Calculated properties

Ti2V2N [P4/mmm]
functional: DFT-r2SCAN
remark: doubtful: the cell and its end members may not have kept one structure
energy of mixing from Ti4N and V4N in the Pm-3m structure: -22.21 meV/atom